PBE predicts that a (010) film of CoCuSi2 (thickness: approx. 11 Å, indexing: ordered cell, substitution: Ag for outermost Cu) has a work function of 3.7 eV.
LDA gives the (10-10) surface of PdTe2 (P-3m1) (17.7 Å film) a work function of 5.0 eV.
r²SCAN+rVV10 predicts that the (110) surface of PdNiSi2 (Pmm2) (9.1 Å film) has a work function of 4.8 eV.
r2SCAN gives a (100) film of Pt2GeSi (about 8 Å thick ({110} on the underlying tetragonal axes), with Sn for the outermost Ge) a work function of 4.4 eV.
PBE predicts that the (100) surface of MnFe6 (C2/m) (10.1 Å film) (remark: doubtful) has a work function of 4.3 eV.
In the lab, NbSi2 (P6222) shows a work function of 4.2 eV. PBEsol gives C40 NbSi2 (0001) (8.8 Å slab) a work function of 4.1 eV.
LDA gives Ni2P (10-10) (P-62m, hexagonal) (10.1 Å slab) a work function of 5.1 eV.
PBE predicts that the (11-20) surface of TaNbC2 (P-6m2) (7.4 Å film) has a work function of 4.1 eV.
rev-vdW-DF2 gives a (100) film of Ge2Pt (approximately 12 Å thick, with Al on the outermost Ge sites) a work function of 4.5 eV.
PBE predicts that a (010) film of ReTi (≈9-Å-thick layer, film plane {110} in the underlying cubic frame, outermost Ti exchanged for Nb) has a work function of 4.8 eV.
PBEsol predicts that the (001) surface of CdO (Fm-3m) (4.7 Å film) (remark: doubtful) has a work function of 5.0 eV.
PBEsol predicts that MoNb (010) (Cmmm, orthorhombic) (9.1 Å slab) has a work function of 4.6 eV.
PBEsol predicts that the (11-20) surface of B2NP (R3m) (10.2 Å film) has a work function of 4.8 eV.
MS2 predicts that a sheet of SSeV (P6_3mc, hexagonal) (2-layer-thick film) (remark: doubtful) has a work function of 5.5 eV.
PBE predicts that GePdPtSi (100) (Pmn2_1, orthorhombic) (3.6 Å slab) has a work function of 4.8 eV.
LDA predicts that a sheet of MoS4V (Pmma, orthorhombic) (3-layer-thick film) has a work function of 6.1 eV.
AM05 predicts that a (111) film of FeNi3 (approximately 8 Å thick, with Co on the outermost Ni sites) has a work function of 4.8 eV.
PBE gives Li3SnZn (11-20) (R3m, rhombohedral) (9.1 Å slab) a work function of 3.6 eV.
r2SCAN gives BiInNi2 (100) (Pmn2_1, orthorhombic) (6.0 Å slab) a work function of 4.5 eV.
Experiment gives Co (fcc, Fm-3m) a work function of 5 eV. PBE predicts that Co (111) (Fm-3m, cubic) (16.0 Å slab) has a work function of 3.9 eV.
PBE gives CoRuSi2 (100) (P2_1, monoclinic) (9.2 Å slab) a work function of 4.4 eV.
PBEsol predicts that Si4VW (110) (C2/m, monoclinic) (5.9 Å slab) has a work function of 4.9 eV.
PBEsol predicts that B2FeNi (100) (Pmn2_1, orthorhombic) (9.2 Å slab) (remark: doubtful) has a work function of 5.2 eV.
rSCAN gives a (110) film of Ta (about 14 Å thick, with Au for the outermost Ta) a work function of 4.3 eV.